DFT results

1. Ga2SnI6 [R3], sheet, 4 layers: MS0 ionization energy 5.9 eV
2. YInSe3 [R3m], sheet, 1 layer: HSE06+D3(BJ) (remark: doubtful) ionization energy 5.4 eV
3. (10-11) Zr2N2Se surface [P63/mmc], 6.1 Å thick layer: hybrid DFT (HSE06) ionization energy 6.4 eV
4. ZrMo2Se4Te2 [Cm], freestanding sheet, 1 layer thick: HSE06+D3(BJ) (remark: doubtful) ionization energy 5.3 eV
5. MnPdO4, freestanding sheet: DFT (PBEsol) ionization energy 7.6 eV
6. (010) ordered Mg0.5Cd0.5S surface [Pmmn], 13.2 Å thick layer: DFT (PBEsol) ionization energy 5.3 eV
7. In2S2Se, sheet: LAK ionization energy 7.1 eV
8. (111) Mg6Bi2N surface [Fm-3m], 10.4 Å thick layer: mTASK ionization energy 3.1 eV
9. (11-20) RbErO2 surface [R-3m], 3.4 Å thick layer: HISS ionization energy 5.3 eV
10. (001) BaIrO5 surface [P-1], 13.2 Å thick layer: HSE12s ionization energy 5.6 eV
11. (110) Pb4CdS5 surface [I4], 19.4 Å thick layer: hybrid DFT (HSE06) ionization energy 4.8 eV
12. (010) Ag2SiTe3 surface [Cc], 13.3 Å thick layer: HISS+SOC ionization energy 5.9 eV